| crystal | symmetry | system | functional | remark | result |
|---|---|---|---|---|---|
| Hg₃Mg₃Se₅Te | P3m1 | - | CAM-B3LYP | - | calculated smallest direct gap 3.177 eV |
| Cu5SnSi | P4/mmm | - | vdW-DF | - | density of states within about 0.2 eV of the Fermi level 0.310 states/eV per atom |
| BiK₄Na₂P | P6̄m2 | - | HISS | - | volume 35.0 Å³/atom |
| Al2PAs | Pmc21 | +1% uniaxial strain along [100] | mBEEF | - | volume 21.7 Å³/atom |
| ordered PbSe₀.₅Te₀.₂₅S₀.₂₅ | Cm | - | GFN1-xTB (tight binding) | - | shear modulus (Hill average) 22.09 GPa; Young's modulus (Hill average) 60.71 GPa; highest zone-centre vibration of the computed cell 249.5 cm⁻¹; Poisson's ratio (Hill average) 0.374; longitudinal speed of sound in a polycrystal 3.479 km/s; transverse speed of sound in a polycrystal 1.559 km/s |
| Au₂Cu₉Ga | P3̄m1 | - | MACE-MPA-0 (machine-learned potential) | without LO-TO splitting | highest zone-center phonon 211 cm-1 |
| CuGa3As2Te2 | P-4m2 | - | SevenNet-l3i5 (machine-learned potential) | - | formation energy -0.31 eV/atom |
| ordered LiGaSe₀.₅Te₁.₅ | C2 | - | GGA-PBEsol | without LO-TO splitting | highest zone-center phonon 345 cm-1 |